Computed values

We ran HSE06//r2SCAN+rVV10 on hydroxylated wurtzite ZnO(0001), with 5.6 bridging OH per nm², after adsorbing 1.8 HF per nm² (1.08 nm² cell) (remark: a rebuilt layer, which a real surface needn't reach; the polar slab has an unscreened field) and found that its vacuum level shift relative to the unmodified surface, referenced to the electrostatic potential deep in the slab is 1.27 eV.
When a rearranged configuration of a-Si3N4 with surface NH2 and NH after Br-for-NH2 substitution at 3.4 nm⁻² (in-plane supercell area: 1.16 nm2) is calculated with HSE06//r2SCAN+rVV10 (remark: a rebuilt layer, which a real surface needn't reach; one patch of a glass that a learned potential made), the vacuum level shift relative to the unmodified surface, referenced to the electrostatic potential deep in the slab is 1.20 eV.
When Si0.5Ge0.5(100)-(2×1) with one H per dimer atom, after adsorption of 2.4 HF per nm² (in-plane supercell area: 1.23 nm2) is calculated with RPBE//r2SCAN+rVV10 (remark: a rebuilt layer, which a real surface needn't reach; one random arrangement of the alloy; r2SCAN+rVV10 missed its lab check on level shifts), the vacuum level shift relative to the unmodified surface, referenced to the electrostatic potential deep in the slab is 0.40 eV.
When initially bare GaAs(110), after adsorbing 1.5 Cl per nm² (1.35 nm² cell) is calculated with rev-vdW-DF2//r2SCAN+rVV10 (remark: r2SCAN+rVV10 missed its lab check on level shifts), the vacuum level shift relative to the unmodified surface, referenced to the electrostatic potential deep in the slab is 0.42 eV.
When a SiO2(0001) α-quartz slab, initially clean with siloxane termination, following replacement of oxygen by fluorine (4.9 O nm⁻², 2 F for each) (in-plane supercell area: 1.44 nm2) is calculated with RPBE//r2SCAN+rVV10 (remark: a rebuilt layer, which a real surface needn't reach), the vacuum level shift relative to the unmodified surface, referenced to the electrostatic potential deep in the slab is 0.57 eV.
We ran RPBE//r2SCAN+rVV10 on Cl adsorbed on clean Ge(100)-p(2×2) with tilted dimers, 6.3 atoms/nm² (in-plane supercell area: 1.28 nm2) (remark: r2SCAN+rVV10 missed its lab check on level shifts) and found that its vacuum level shift relative to the unmodified surface, referenced to the electrostatic potential deep in the slab is 1.42 eV.
When initially bare α-Al2O3(0001), after adsorbing 5.1 HF per nm² (1.37 nm² cell) is calculated with HSE06//r2SCAN+rVV10 (remark: a rebuilt layer, which a real surface needn't reach), the vacuum level shift relative to the unmodified surface, referenced to the electrostatic potential deep in the slab is 1.88 eV.
When the initially bare anatase TiO2(101) surface at an adsorbed HCl coverage of 1.7 nm⁻² (in-plane supercell area: 1.16 nm2) is calculated with HSE06//r2SCAN+rVV10, the vacuum level shift relative to the unmodified surface, referenced to the electrostatic potential deep in the slab is 0.48 eV.
We ran HSE06//r2SCAN+rVV10 on originally adsorbate-free amorphous InGaZnO4 following an uptake of 0.9 HBr per nm² (in-plane supercell area: 1.16 nm2) (remark: one patch of a glass that a learned potential made) and found that its vacuum level shift relative to the unmodified surface, referenced to the electrostatic potential deep in the slab is -0.12 eV.
When AlN(0001), with NH2 on three in four of the top Al atoms and NH3 on the rest, after replacing 1.0 NH2 per nm² by F (1.00 nm² cell) is calculated with rev-vdW-DF2//r2SCAN+rVV10 (remark: the polar slab has an unscreened field), the vacuum level shift relative to the unmodified surface, referenced to the electrostatic potential deep in the slab is 0.36 eV.
We ran r2SCAN+rVV10 on hydroxylated bixbyite In2O3(111), with 3.4 bridging OH per nm², after adsorbing 1.1 HF per nm² (1.78 nm² cell) (remark: a rebuilt layer, which a real surface needn't reach) and found that its vacuum level shift relative to the unmodified surface, referenced to the electrostatic potential deep in the slab is 0.63 eV.
We ran RPBE//r2SCAN+rVV10 on Si(111), with one Cl on each top Si atom, after adsorbing 3.5 Cl per nm² (1.15 nm² cell) (remark: a rebuilt layer, which a real surface needn't reach; r2SCAN+rVV10 missed its lab check on level shifts) and found that its vacuum level shift relative to the unmodified surface, referenced to the electrostatic potential deep in the slab is 0.22 eV.
When OH-terminated a-Ta2O5 with 1.6 HF/nm² adsorbed (rearranged structure) (in-plane supercell area: 1.27 nm2) is calculated with RPBE//r2SCAN+rVV10 (remark: one patch of a glass that a learned potential made), the vacuum level shift relative to the unmodified surface, referenced to the electrostatic potential deep in the slab is 0.51 eV.
When initially bare GaN(10-10), after adsorbing 2.0 HCl per nm² (0.99 nm² cell) is calculated with RPBE//r2SCAN+rVV10, the vacuum level shift relative to the unmodified surface, referenced to the electrostatic potential deep in the slab is 0.83 eV.
When an O-decorated MoS2 single layer, 2.9 O adatoms per nm² (in-plane supercell area: 1.40 nm2) is calculated with HSE06//r2SCAN+rVV10 (remark: this coverage is unstable against its neighbours, or a lower structure was missed), the vacuum level shift relative to the unmodified surface, referenced to the electrostatic potential deep in the slab is 1.13 eV.
We ran HSE06//r2SCAN+rVV10 on initially bare InP(110), after adsorbing 2.7 F per nm² (1.47 nm² cell) (remark: a rebuilt layer, which a real surface needn't reach; r2SCAN+rVV10 missed its lab check on level shifts) and found that its vacuum level shift relative to the unmodified surface, referenced to the electrostatic potential deep in the slab is 0.01 eV.